{"compound": "Fe-Pt compound Fe3Pt", "space_group": "P6_3/mmc", "system": "(0001) facet, t_film = 10.6 Å", "method": "DFT-PBEsol", "average distance from each atom to its closest neighbor [Å]": 2.554, "film thickness t from the outermost nuclear positions [Å]": 8.502, "minimum interatomic distance [Å]": 2.507}
{"compound": "Au-In-Bi compound AuInBi", "space_group": "C2/m", "method": "PET-MAD-S 1.6 (machine-learned potential)", "B0 [GPa]": 59}
{"compound": "indium niobium oxide InNbO4", "space_group": "P2/c", "method": "vdW-DF", "calculated largest gap near EF [eV]": 3.258, "calculated energy gap between occupied and unoccupied states [eV]": 3.258}
{"compound": "strontium copper nickel fluoride SrCuNiF6", "space_group": "C2", "method": "MACE-MPA-0 (machine-learned potential)", "B0 [GPa]": 56}
{"compound": "gray tin (Sn)", "system": "chromium substitutional, 1 in every 32 substituted", "method": "r2SCAN+rVV10", "N(E) within ~0.4 eV of EF [states/eV per atom]": 0.182, "largest local magnetic moment (spin contribution) [μB]": 3.690}
{"compound": "ordered ZnSn0.75Ge0.25N2", "space_group": "P1", "method": "DFT (r2SCAN)", "electron effective mass m* [mₑ]": 0.10}
{"compound": "Ti3ZnN", "space_group": "R-3m", "method": "r2SCAN+D3(BJ)", "mean atomic volume [Å³/atom]": 13.4}
{"compound": "Li2Bi2ZrO4Se2", "space_group": "I4/mmm", "method": "DFT (r2SCAN)", "lattice parameter a [Å]": 3.806, "c-axis length [Å]": 23.63, "ρ_calc [g/cm^3]": 7.228, "average distance from each atom to its closest neighbor [Å]": 2.358, "average distance d_avg from Li to the 8 nearest atoms [Å]": 2.592}
{"compound": "Hf2NbAg", "space_group": "P4/mmm", "system": "(110) surface, 9.5 Å film", "method": "HISS", "vacuum work function [eV]": 4.22}
{"compound": "Rh2CoSn", "space_group": "I4/mmm", "system": "(100) surface, 6.0 Å film", "method": "PET-OMat-S (machine-learned potential)", "surface formation energy [J/m^2]": 1.64}
{"compound": "scandium vanadium antimonide ScVSb", "system": "film with its surfaces parallel to the (001) planes, ≈13-Å-thick layer with the outermost Sc substituted by Y, indices in the ordered crystal's lattice basis", "method": "DFT-PBEsol", "vacuum work function [eV]": 3.50}
{"compound": "Mg-Ni compound MgNi3", "space_group": "P6_3/mmc", "method": "CHGNet 0.3.0 (machine-learned potential)", "mean atomic volume [Å³/atom]": 12.2}